{"compound": "HfRh4Zn2Ge", "space_group": "P4/mmm", "method": "r²SCAN", "average QTAIM atomic volume of Hf [Å^3]": 12.0, "average QTAIM atomic volume of Rh [Å^3]": 16.8, "average QTAIM atomic volume of Zn [Å^3]": 11.0, "average QTAIM atomic volume of Ge [Å^3]": 12.6}
{"compound": "orthorhombic FeIrPt₂", "space_group": "No. 65", "method": "r²SCAN", "average QTAIM atomic volume of Fe [Å^3]": 9.9, "average QTAIM atomic volume of Ir [Å^3]": 15.3, "average QTAIM atomic volume of Pt [Å^3]": 16.2}
{"compound": "tetragonal ordered In₃.₇₅Ga₀.₂₅Bi", "space_group": "No. 123", "method": "r2SCAN+rVV10", "average QTAIM atomic volume of In [Å^3]": 25.8, "average QTAIM atomic volume of Ga [Å^3]": 22.3, "average QTAIM atomic volume of Bi [Å^3]": 32.1}
{"compound": "hexagonal NiPt₅", "space_group": "No. 189", "method": "r²SCAN", "average QTAIM atomic volume of Ni [Å^3]": 10.2, "average QTAIM atomic volume of Pt [Å^3]": 15.7}